Simulation summary

## La3Ni4Ge4 (Immm)
r2SCAN meta-GGA results
enthalpy of formation: -0.74 eV per atom